Calculated properties

Task: estimate the HSE06-D3(BJ)//r2SCAN+rVV10 result for the reaction (O)2HfCl2* + H2O → (O)2HfCl(OH)* + HCl (co-reactant's ligand exchange; following O-H* + HfCl4 → O-HfCl3* + HCl and then O-H* + O-HfCl3* → (O)2HfCl2* + HCl; the grafted Hf is bonded to two O and one OH of the surface) on amorphous SiO2 with 4.1 OH per nm² (1.45 nm² cell) (remark: not checked against measurements; one patch of a glass that a learned potential made).
Answer: adsorption energy before reaction (negative if bound) -1.08 eV, reaction energy from separated reactants to separated products 0.39 eV, E<sub>rxn</sub> at the most stable site found (separated products vs. separated reactants) 0.32 eV, energy of the adsorbed products relative to the separated reactants, before desorption -0.12 eV and desorption energy of the gaseous product 0.51 eV

Q: What does HSE06-D3(BJ)//r2SCAN+rVV10 give for the reaction Si-H* + ZrCp(NMe2)3 → Si-Zr(C5H5)(NMe2)2* + HNMe2 (ligand exchange on a hydrogen-ended surface) on Si(100)-2×1 with both atoms of every dimer capped by a single H (cell cross-section 1.18 nm² parallel to the surface) (remark: not checked against measurements)?
A: The adsorption energy before reaction (negative if bound) is -0.81 eV, the reaction energy from separated reactants to separated products is -0.57 eV, the energy of the adsorbed products relative to the separated reactants, before desorption is -0.91 eV and the desorption energy of the gaseous product is 0.35 eV.

Q: What does ωB97M-V//r2SCAN+rVV10 give for the reaction Si2H6(g) + H* → Si2H5* + H2(g) (exchange with a surface group; the molecule's Si atom gives one of its own H atoms to the leaving group, and takes the surface's) at a surface Ge atom next to Si on H-covered Si(001)-2×1 (2.36 nm² cell) (remark: not checked against measurements)?
A: The adsorption energy before reaction (negative if bound) is -0.49 eV, the reaction energy from separated reactants to separated products is -0.44 eV, the energy of the adsorbed products relative to the separated reactants, before desorption is -0.52 eV and the desorption energy of the gaseous product is 0.08 eV.